H<sub>3</sub>PO<sub>4</sub>-induced Ga–O cleavage of Ga(OH)<sub>2</sub>(H<sub>2</sub>O)–OIn(OH)<sub>2</sub>(H<sub>2</sub>O) in the aqueous phase (cluster representing an oxide of In, Ga, Zn or Sn, such as IGZO or ITO), 3 added explicit waters, c(etchant) = 1 mol/L, via initial addition of the new group to the metal
functional: ωB97M-V/SMD//B3LYP-D4
remark: this method missed its lab check; includes the metal's uptake of water; the metal may hold too few waters; forms with a further bridge, which can be much lower, were left out
electronic energy change on forming the reactant complex from the isolated reactants: -141.7 kJ/mol
ΔE<sub>el</sub>(separated reactants → TS1, Ga–O formation + H transfer): -119.9 kJ/mol
relative electronic energy of the intermediate with the bond uncleaved and a new ligand other than water at the metal center (separated reactants = 0): -171.1 kJ/mol
second-step (Ga–O bond scission) transition-state electronic energy relative to the reactants at infinite separation: -116.4 kJ/mol
ΔE<sub>el</sub>(separated reactants → product complex): -145.5 kJ/mol

silicon–carbon bond cleavage by HF under aqueous conditions for SiC or SiCO modeled as the cluster Si(OH)<sub>2</sub>F-CH<sub>2</sub>SiH<sub>3</sub>, 3 more waters included explicitly, 1 mol dm⁻³ etchant, proceeds directly with no adduct
functional: ωB97M-V/SMD//B3LYP-D4
remark: this method missed its lab check
electronic energy change on forming the reactant complex from the isolated reactants: -37.3 kJ/mol
electronic energy of the transition state relative to the separated reactants (Si-F forms, Si-C breaks and 3 H transfers): 98.1 kJ/mol
ΔE<sub>el</sub>(separated reactants → product complex): -126.2 kJ/mol

aqueous H<sub>2</sub>O<sub>2</sub> etch step on an oxidized Hf nitride surface (cluster Hf(OH)<sub>3</sub>-NHHf(OH)<sub>3</sub>, Hf-N bond broken, O-O bond kept), 3 added explicit waters, c(etchant) = 1 mol/L, via initial addition of the new group to the metal
functional: ωB97M-V/SMD//B3LYP-D4
remark: this method missed its lab check; includes the metal's uptake of water; the metal may hold too few waters; forms with a further bridge, which can be much lower, were left out
electronic energy change on forming the reactant complex from the isolated reactants: -238.0 kJ/mol
ΔE<sub>el</sub>(separated reactants → TS1, Hf–O formation + H transfer): -177.8 kJ/mol
relative electronic energy of IM1 with the bond uncleaved and a new non-water group on the metal center (separated reactants as zero): -253.0 kJ/mol
electronic energy of the second transition state relative to the separated reactants (Hf-O forms and H transfer): -247.4 kJ/mol
ΔE<sub>el</sub> of INT2 vs. separated reactants (scissile bond intact, new non-aqua ligand on the metal): -249.6 kJ/mol
ΔE<sub>el</sub>(separated reactants → product complex): -302.7 kJ/mol

HF<sub>2</sub>⁻-mediated W–O bond scission in the WO<sub>3</sub> model cluster WO<sub>2</sub>(OH)-OWO<sub>2</sub>OH in water, 3 added explicit waters, c(etchant) = 1 mol/L, via initial addition of the new group to the metal
functional: ωB97M-V/SMD//B3LYP-D4
remark: this method missed its lab check; includes the metal's uptake of water; the metal may hold too few waters; forms with a further bridge, which can be much lower, were left out
electronic energy change on forming the reactant complex from the isolated reactants: -126.4 kJ/mol
electronic energy of the first saddle point (W–F bond formation) measured from the separated reactants: -123.2 kJ/mol
relative electronic energy of IM1 with the bond uncleaved and a new non-water group on the metal center (separated reactants as zero): -114.5 kJ/mol
electronic energy of the second transition state relative to the separated reactants (W-F forms and H transfer): -116.2 kJ/mol
ΔE<sub>el</sub> of INT2 vs. separated reactants (scissile bond intact, new non-aqua ligand on the metal): -163.0 kJ/mol
electronic energy of the third saddle point (W-O breaking) relative to the separated-reactant limit: -121.7 kJ/mol

aqueous cleavage of the Si-Si bond of Si(OH)-Si under the dimer of a nine-atom cage cut from Si(100) and capped with H (a cluster model of silicon) by HF, associative attack at 1 molar etchant, with 3 more water molecules included explicitly
functional: ωB97M-V/SMD//B3LYP-D4
remark: this method missed its lab check
electronic energy change on forming the reactant complex from the isolated reactants: -33.0 kJ/mol
electronic energy of TS1 (Si–F bond formation and 2 H transfers) relative to the separated reactants: -2.1 kJ/mol
ΔE<sub>el</sub> (separated reactants → INT1 adduct): -9.8 kJ/mol
electronic energy of TS2 (Si–Si bond cleavage) relative to separated reactants: 19.3 kJ/mol
E<sub>el</sub>(INT2, bond cleaved, new group on the center) − E<sub>el</sub>(separated reactants): 14.0 kJ/mol
relative electronic energy of TS3 (transfer of 2 H, separated reactants = 0): 24.8 kJ/mol

the aqueous cleavage of the Si-O bond of SiF3-OGe(OH)3 (a cluster model of SiGe's oxide) by HF with H3O⁺, 3 further explicit waters, etchant at 1 mol/L, its parts already together, associative path
functional: ωB97M-V/SMD//B3LYP-D4
remark: this method missed its lab check
electronic energy change on forming the reactant complex from the isolated reactants: -48.0 kJ/mol
ΔE<sub>el</sub>(separated reactants → TS1, Si–F formation + H transfer): -39.4 kJ/mol
ΔE<sub>el</sub> (separated reactants → INT1 adduct): -81.6 kJ/mol
electronic energy of the second transition state (formation of the Si–O bond) with respect to the isolated reactants: -57.2 kJ/mol
electronic energy change on forming the second intermediate (an adduct) from the isolated reactants: -63.2 kJ/mol
electronic energy of TS3 (H transfer) relative to the separated reactants: -63.6 kJ/mol

aqueous oxidation of the Ge-H bond of GeH(GeH3)2-H (a cluster model of germanium) by peracetic acid with HF, one-step oxidation by 1 molar preassociated etchant with 3 added explicit waters
functional: ωB97M-V/SMD//B3LYP-D4
remark: this method missed its lab check
electronic energy change on forming the reactant complex from the isolated reactants: -34.3 kJ/mol
ΔE<sub>el</sub>(separated reactants → product complex): -398.0 kJ/mol

Si–Si bond cleavage by HF in water at the (100)-like SiF<sub>2</sub>-Si edge site of the H-terminated Si10 cage cluster, associative attack at 1 molar etchant, with 3 more water molecules included explicitly
functional: ωB97M-V/SMD//B3LYP-D4
remark: this method missed its lab check
electronic energy change on forming the reactant complex from the isolated reactants: -18.5 kJ/mol
ΔE<sub>el</sub>(separated reactants → TS1, Si–F formation + H transfer): -22.7 kJ/mol
electronic energy ΔE of the addition intermediate referenced to the free reactants: -43.8 kJ/mol
electronic energy of the second transition state relative to the separated reactants (Si-Si breaks and 2 H transfers): 15.5 kJ/mol
ΔE<sub>el</sub>(separated reactants → product complex): -139.0 kJ/mol

GeH<sub>2</sub>(GeH<sub>3</sub>)-GeH<sub>3</sub> + ClO⁻ reaction (aqueous Ge-Ge oxidation, cluster model of Ge), oxidation by a one-step mechanism, 1 mol dm⁻³ etchant, 3 explicit water molecules added
functional: ωB97M-V/SMD//B3LYP-D4
remark: this method missed its lab check
electronic energy change on forming the reactant complex from the isolated reactants: -27.3 kJ/mol
electronic energy of the transition state relative to the separated reactants (2 Ge-O bonds form, Ge-Ge breaks and O-Cl breaks): 64.8 kJ/mol
ΔE<sub>el</sub>(separated reactants → product complex): -373.8 kJ/mol

hydrolysis of the Si-Si bond in Si(OH)<sub>3</sub>-SiH<sub>3</sub> (a cluster model of silicon) in aqueous solution, model with 6 extra explicit waters, reacting associatively in pure water
functional: ωB97M-V/SMD//B3LYP-D4
remark: this method missed its lab check
electronic energy change on forming the reactant complex from the isolated reactants: -50.0 kJ/mol
ΔE<sub>el</sub>(separated reactants → TS1, Si–O formation + H transfer): 17.6 kJ/mol
electronic energy ΔE of the addition intermediate referenced to the free reactants: 11.7 kJ/mol
electronic energy of the second transition state relative to the separated reactants (Si-Si breaks and H transfer): 37.9 kJ/mol
ΔE<sub>el</sub>(separated reactants → product complex): -159.4 kJ/mol

acid hydrolysis of the Ga–As bond in the GaAs cluster model Ga(OH)<sub>2</sub>(H<sub>2</sub>O)-AsH<sub>2</sub> by aqueous H<sub>3</sub>O⁺, 2 extra explicit H2O, [etchant] = 1 M, hydrolysis pathway
functional: ωB97M-V/SMD//B3LYP-D4
remark: this method missed its lab check; includes the metal's uptake of water; the metal may hold too few waters
electronic energy change on forming the reactant complex from the isolated reactants: -89.7 kJ/mol
electronic energy of the first transition state relative to the separated reactants (3 H transfers): -6.2 kJ/mol
electronic energy of the intermediate relative to the separated reactants (with the bond whole and no new group other than water on the metal): -48.9 kJ/mol
second-step (Ga–As bond scission) transition-state electronic energy relative to the reactants at infinite separation: -52.2 kJ/mol
ΔE<sub>el</sub>(separated reactants → product complex): -54.2 kJ/mol

the aqueous oxidation of the Ge-Ge bond of Ge(GeH3)2(OH)-GeH3 (a cluster model of germanium) by peracetic acid, 3 further explicit waters, etchant at 1 mol/L, one-step oxidation
functional: ωB97M-V/SMD//B3LYP-D4
remark: this method missed its lab check
electronic energy change on forming the reactant complex from the isolated reactants: -44.9 kJ/mol
ΔE<sub>el</sub>(separated reactants → product complex): -420.6 kJ/mol

attack by H<sub>2</sub>O<sub>2</sub>, with retention of its O–O bond, that ruptures the Hf–O bond of a Hf(OH)<sub>3</sub>-OHf(OH)<sub>3</sub> cluster representing HfO<sub>2</sub> in aqueous medium, 3 added explicit waters, c(etchant) = 1 mol/L, via initial addition of the new group to the metal
functional: ωB97M-V/SMD//B3LYP-D4
remark: this method missed its lab check; includes the metal's uptake of water; the metal may hold too few waters; forms with a further bridge, which can be much lower, were left out
electronic energy change on forming the reactant complex from the isolated reactants: -137.2 kJ/mol
electronic energy of the first saddle point (Hf–O bond formation) measured from the separated reactants: -118.4 kJ/mol
relative electronic energy of IM1 with the bond uncleaved and a new non-water group on the metal center (separated reactants as zero): -147.0 kJ/mol
electronic energy of the hydrogen-transfer transition state (TS2) referenced to the infinitely separated reactants: -137.2 kJ/mol
ΔE<sub>el</sub> of INT2 vs. separated reactants (scissile bond intact, new non-aqua ligand on the metal): -169.8 kJ/mol
electronic energy of the third transition state relative to the separated reactants (Hf-O forms and 2 H transfers): -131.5 kJ/mol

Si–Si bond scission by aqueous OH⁻ in Si(SiH<sub>3</sub>)(SnH<sub>3</sub>)(OH)-SiH<sub>3</sub> (SiGeSn cluster model), associative attack at 1 molar etchant, with 3 more water molecules included explicitly
functional: ωB97M-V/SMD//B3LYP-D4
remark: this method missed its lab check
electronic energy change on forming the reactant complex from the isolated reactants: -81.9 kJ/mol
ΔE<sub>el</sub>(separated reactants → TS1, Si–O formation + H transfer): -31.7 kJ/mol
ΔE<sub>el</sub> (separated reactants → INT1 adduct): -51.6 kJ/mol
electronic energy of TS2 (Si–Si bond cleavage) relative to separated reactants: -55.0 kJ/mol
E<sub>el</sub>(INT2, bond cleaved, new group on the center) − E<sub>el</sub>(separated reactants): -64.8 kJ/mol
electronic energy of TS3 (H transfer) relative to the separated reactants: -52.2 kJ/mol

oxidation of the In–As bond in the InAs cluster model In(OH)<sub>2</sub>(H<sub>2</sub>O)-AsH<sub>2</sub> by HO<sub>2</sub>⁻ in water, 3 additional explicit water molecules, 1 M etchant, stepwise oxidation
functional: ωB97M-V/SMD//B3LYP-D4
remark: this method missed its lab check; includes the metal's uptake of water; the metal may hold too few waters
electronic energy change on forming the reactant complex from the isolated reactants: -107.4 kJ/mol
electronic energy of the intermediate relative to the separated reactants (with the bond whole and no new group other than water on the metal after the oxidant has split): -346.1 kJ/mol
second-step (In–As bond scission) transition-state electronic energy relative to the reactants at infinite separation: -341.5 kJ/mol
ΔE<sub>el</sub>(separated reactants → product complex): -371.1 kJ/mol

aqueous cleavage of the Si-O bond of Si(OH)2(O⁻)-OSiH3 (a cluster model of SiO2 in an alkali) by HF, associative attack at 1 molar etchant, with 3 more water molecules included explicitly
functional: ωB97M-V/SMD//B3LYP-D4
remark: this method missed its lab check
electronic energy change on forming the reactant complex from the isolated reactants: -108.1 kJ/mol
electronic energy of the first saddle point (Si–F bond formation) measured from the separated reactants: -89.4 kJ/mol
electronic energy ΔE of the addition intermediate referenced to the free reactants: -104.3 kJ/mol
second-step (Si–O bond scission) transition-state electronic energy relative to the reactants at infinite separation: -65.7 kJ/mol
ΔE<sub>el</sub>(separated reactants → product complex): -87.2 kJ/mol

the aqueous cleavage of the Si-N bond of Si(OH)3-N(SiH3)2 (a cluster model of silicon nitride) by NH3, 3 further explicit waters, etchant at 1 mol/L, associative path
functional: ωB97M-V/SMD//B3LYP-D4
remark: this method missed its lab check
electronic energy change on forming the reactant complex from the isolated reactants: -50.7 kJ/mol
electronic energy of the first saddle point (Si–N bond formation) measured from the separated reactants: 42.2 kJ/mol
electronic energy ΔE of the addition intermediate referenced to the free reactants: 14.3 kJ/mol
second-step (Si–N bond scission) transition-state electronic energy relative to the reactants at infinite separation: 18.0 kJ/mol
ΔE<sub>el</sub>(separated reactants → product complex): -55.2 kJ/mol

the aqueous cleavage of the Si-O bond of Si(CH=CH2)(OH)2-OSiH3 (a cluster model of a low-k film or a silane's monolayer) by H3PO4, 3 further explicit waters, etchant at 1 mol/L, associative path
functional: ωB97M-V/SMD//B3LYP-D4
remark: this method missed its lab check
electronic energy change on forming the reactant complex from the isolated reactants: -48.6 kJ/mol
electronic energy of the first saddle point (Si–O bond formation) measured from the separated reactants: -11.7 kJ/mol
ΔE<sub>el</sub> (separated reactants → INT1 adduct): -13.8 kJ/mol
electronic energy of the hydrogen-transfer transition state (TS2) referenced to the infinitely separated reactants: 12.4 kJ/mol
electronic energy change on forming the second intermediate (an adduct) from the isolated reactants: -10.0 kJ/mol
electronic energy of the third saddle point (Si-O breaking) relative to the separated-reactant limit: -5.3 kJ/mol

ethylenediamine-promoted hydrolytic cleavage of the Si–N bond of Si(OH)<sub>3</sub>-NHSiH<sub>3</sub> (a cluster representing silicon nitride) in water, associative attack at 1 molar etchant, with 3 more water molecules included explicitly
functional: ωB97M-V/SMD//B3LYP-D4
remark: this method missed its lab check
electronic energy change on forming the reactant complex from the isolated reactants: -63.9 kJ/mol
ΔE<sub>el</sub>(separated reactants → TS1, Si–O formation + H transfer): -16.2 kJ/mol
ΔE<sub>el</sub> (separated reactants → INT1 adduct): -44.0 kJ/mol
electronic energy of the hydrogen-transfer transition state (TS2) referenced to the infinitely separated reactants: -3.3 kJ/mol
electronic energy change on forming the second intermediate (an adduct) from the isolated reactants: -53.1 kJ/mol
electronic energy of the third saddle point (Si-N breaking) relative to the separated-reactant limit: -47.2 kJ/mol

water attack that cleaves the Zr–N bond of the oxidized zirconium nitride surface model Zr(OH)<sub>3</sub>-NH<sub>2</sub> in an aqueous medium, extra explicit H2O: 3, medium: pure water, reaction: hydrolysis
functional: ωB97M-V/SMD//B3LYP-D4
remark: this method missed its lab check; includes the metal's uptake of water; the metal may hold too few waters
electronic energy change on forming the reactant complex from the isolated reactants: -144.0 kJ/mol
TS electronic energy relative to free reactants (Zr-N bond breaking): -98.5 kJ/mol
ΔE<sub>el</sub>(separated reactants → product complex): -118.8 kJ/mol

Si–Ge bond cleavage in SiH<sub>2</sub>(GeH<sub>3</sub>)-GeH<sub>3</sub> (a cluster model of SiGe) by H<sub>3</sub>PO<sub>4</sub> in aqueous solution, 3 more waters included explicitly, 1 mol dm⁻³ etchant, proceeds directly with no adduct
functional: ωB97M-V/SMD//B3LYP-D4
remark: this method missed its lab check
electronic energy change on forming the reactant complex from the isolated reactants: -25.7 kJ/mol
electronic energy of the first transition state relative to the separated reactants (Si-O forms and Si-Ge breaks): 57.9 kJ/mol
electronic energy change from the separated reactants to the intermediate in which the bond is broken and the central atom bears a new group: 50.7 kJ/mol
electronic energy of the hydrogen-transfer transition state (TS2) referenced to the infinitely separated reactants: 54.6 kJ/mol
ΔE<sub>el</sub>(separated reactants → product complex): -79.4 kJ/mol

aqueous cleavage of the Si-O bond of Si(OH)2-O in the ring Si(OH)2O(Si(OH)2O) (a cluster model of strained SiO2) by H3PO4, associative attack at 1 molar etchant, with 3 more water molecules included explicitly
functional: ωB97M-V/SMD//B3LYP-D4
remark: this method missed its lab check
electronic energy change on forming the reactant complex from the isolated reactants: -56.6 kJ/mol
ΔE<sub>el</sub> (separated reactants → INT1 adduct): -68.8 kJ/mol
electronic energy of the hydrogen-transfer transition state (TS2) referenced to the infinitely separated reactants: -57.7 kJ/mol
electronic energy change on forming the second intermediate (an adduct) from the isolated reactants: -68.7 kJ/mol
electronic energy of the third transition state relative to the separated reactants (Si-O breaks and 3 H transfers): -50.3 kJ/mol
ΔE<sub>el</sub>(separated reactants → product complex): -146.4 kJ/mol

the aqueous cleavage of the Si-Si bond of SiH2(OH)-SiH2OH (a cluster model of silicon) by HF2⁻, 3 further explicit waters, etchant at 1 mol/L, associative path
functional: ωB97M-V/SMD//B3LYP-D4
remark: this method missed its lab check
electronic energy change on forming the reactant complex from the isolated reactants: -51.2 kJ/mol
electronic energy of TS1 (Si–F bond formation and 2 H transfers) relative to the separated reactants: -18.6 kJ/mol
ΔE<sub>el</sub> (separated reactants → INT1 adduct): -43.8 kJ/mol
electronic energy of TS2 (Si–Si bond cleavage) relative to separated reactants: 3.4 kJ/mol
E<sub>el</sub>(INT2, bond cleaved, new group on the center) − E<sub>el</sub>(separated reactants): -1.0 kJ/mol
relative electronic energy of TS3 (transfer of 2 H, separated reactants = 0): 1.5 kJ/mol

bond-cleaving attack of HF, accompanied by HCl, on the Si–N bond of the Si3N4 cluster model Si(OH)<sub>3</sub>-NHSiH<sub>3</sub> in water, extra explicit H2O: 3, etchant: 1 mol/L, preassociated, mechanism: associative
functional: ωB97M-V/SMD//B3LYP-D4
remark: this method missed its lab check
electronic energy change on forming the reactant complex from the isolated reactants: -61.6 kJ/mol
ΔE<sub>el</sub>(separated reactants → TS1, Si–F formation + H transfer): -53.3 kJ/mol
electronic energy ΔE of the addition intermediate referenced to the free reactants: -116.0 kJ/mol
second-step (Si–N bond scission) transition-state electronic energy relative to the reactants at infinite separation: -89.8 kJ/mol
ΔE<sub>el</sub>(separated reactants → product complex): -150.2 kJ/mol

the aqueous cleavage of the Si-Ge bond of SiF3-GeH3 (a cluster model of SiGe) by OH⁻, 3 further explicit waters, etchant at 1 mol/L, associative path
functional: ωB97M-V/SMD//B3LYP-D4
remark: this method missed its lab check
electronic energy change on forming the reactant complex from the isolated reactants: -20.4 kJ/mol
ΔE<sub>el</sub> (separated reactants → INT1 adduct): -46.8 kJ/mol
ΔE<sub>elec</sub> of transition state TS2 (2-fold H transfer) vs. separated reactants: -45.9 kJ/mol
electronic energy change on forming the second intermediate (an adduct) from the isolated reactants: -144.8 kJ/mol
electronic energy of the third saddle point (Si-Ge breaking) relative to the separated-reactant limit: -86.1 kJ/mol
electronic energy of the third intermediate relative to the separated reactants (with the bond broken and a new group on the center): -95.8 kJ/mol

OH⁻-mediated Si–C bond scission in the SiCN model cluster Si(NH<sub>2</sub>)<sub>3</sub>-CH<sub>2</sub>SiH<sub>3</sub> in water, associative attack at 1 molar etchant, with 3 more water molecules included explicitly
functional: ωB97M-V/SMD//B3LYP-D4
remark: this method missed its lab check
electronic energy change on forming the reactant complex from the isolated reactants: -37.2 kJ/mol
electronic energy of the first saddle point (Si–O bond formation) measured from the separated reactants: -5.1 kJ/mol
electronic energy ΔE of the addition intermediate referenced to the free reactants: -35.4 kJ/mol
electronic energy ΔE<sub>el</sub> of the second TS (H transfer with rupture of the Si–C bond) referenced to the infinitely separated reactants: 28.4 kJ/mol
ΔE<sub>el</sub>(separated reactants → product complex): -138.9 kJ/mol

OH⁻-mediated In–O bond scission in the In<sub>2</sub>O<sub>3</sub> model cluster InF<sub>2</sub>(H<sub>2</sub>O)-OIn(OH)<sub>2</sub>(H<sub>2</sub>O) in water, 3 extra explicit H2O, [etchant] = 1 M, hydrolysis pathway
functional: ωB97M-V/SMD//B3LYP-D4
remark: this method missed its lab check; includes the metal's uptake of water; the metal may hold too few waters; forms with a further bridge, which can be much lower, were left out
electronic energy change on forming the reactant complex from the isolated reactants: -192.0 kJ/mol
TS electronic energy relative to free reactants (In-O bond breaking): -147.6 kJ/mol
ΔE<sub>el</sub>(separated reactants → product complex): -151.4 kJ/mol

aqueous cleavage of the Ge-H bond of GeH(GeH3)2-H (a cluster model of germanium) by HF with H3O⁺, with 3 extra waters treated explicitly, 1 mol L⁻¹ preassembled etchant, direct pathway involving no adduct
functional: ωB97M-V/SMD//B3LYP-D4
remark: this method missed its lab check
electronic energy change on forming the reactant complex from the isolated reactants: -27.5 kJ/mol
electronic energy of the transition state relative to the separated reactants (Ge-F forms, Ge-H breaks and 3 H transfers): 80.2 kJ/mol
ΔE<sub>el</sub>(separated reactants → product complex): -27.2 kJ/mol

HF-induced Si–H bond breaking in the SiGe model cluster SiH(GeH<sub>3</sub>)<sub>2</sub>–H in water, associative attack at 1 molar etchant, with 3 more water molecules included explicitly
functional: ωB97M-V/SMD//B3LYP-D4
remark: this method missed its lab check
electronic energy change on forming the reactant complex from the isolated reactants: -23.4 kJ/mol
electronic energy of TS1 (Si–F bond formation and 2 H transfers) relative to the separated reactants: 27.9 kJ/mol
electronic energy ΔE of the addition intermediate referenced to the free reactants: 25.8 kJ/mol
ΔE<sub>el</sub>(TS2, Si–H cleavage + H transfer) vs. separated reactants: 48.4 kJ/mol
ΔE<sub>el</sub>(separated reactants → product complex): -59.2 kJ/mol

the aqueous cleavage of the Si-Si bond of Si(OH)3-SiH3 (a cluster model of silicon) by HF, 4 further explicit waters, etchant at 1 mol/L, associative path
functional: ωB97M-V/SMD//B3LYP-D4
remark: this method missed its lab check
electronic energy change on forming the reactant complex from the isolated reactants: -44.2 kJ/mol
electronic energy of the first saddle point (Si–F bond formation) measured from the separated reactants: -14.5 kJ/mol
ΔE<sub>el</sub> (separated reactants → INT1 adduct): -35.0 kJ/mol
electronic energy of TS2 (Si–Si bond cleavage) relative to separated reactants: 7.9 kJ/mol
E<sub>el</sub>(INT2, bond cleaved, new group on the center) − E<sub>el</sub>(separated reactants): -5.8 kJ/mol
electronic energy of TS3 (H transfer) relative to the separated reactants: 2.7 kJ/mol

aqueous reaction of HF with Si(OH)<sub>3</sub>–NHSiH<sub>3</sub> (a molecular model of silicon nitride) to cleave the Si–N linkage, associative attack at 1 molar etchant, with 3 more water molecules included explicitly
functional: ωB97M-V/SMD//B3LYP-D4
remark: this method missed its lab check
electronic energy change on forming the reactant complex from the isolated reactants: -32.7 kJ/mol
electronic energy of the first saddle point (Si–F bond formation) measured from the separated reactants: -22.6 kJ/mol
electronic energy ΔE of the addition intermediate referenced to the free reactants: -84.1 kJ/mol
second-step (Si–N bond scission) transition-state electronic energy relative to the reactants at infinite separation: -70.0 kJ/mol
ΔE<sub>el</sub>(separated reactants → product complex): -89.7 kJ/mol

the aqueous cleavage of the Si-O bond of Si(OH)2F-OSi(OH)3 (a cluster model of SiO2) by acetic acid, 3 further explicit waters, etchant at 1 mol/L, associative path
functional: ωB97M-V/SMD//B3LYP-D4
remark: this method missed its lab check
electronic energy change on forming the reactant complex from the isolated reactants: -68.0 kJ/mol
electronic energy of the first saddle point (Si–O bond formation) measured from the separated reactants: -43.4 kJ/mol
ΔE<sub>el</sub> (separated reactants → INT1 adduct): -48.6 kJ/mol
electronic energy of the hydrogen-transfer transition state (TS2) referenced to the infinitely separated reactants: -5.7 kJ/mol
electronic energy change on forming the second intermediate (an adduct) from the isolated reactants: -11.1 kJ/mol
electronic energy of the third saddle point (Si-O breaking) relative to the separated-reactant limit: -5.6 kJ/mol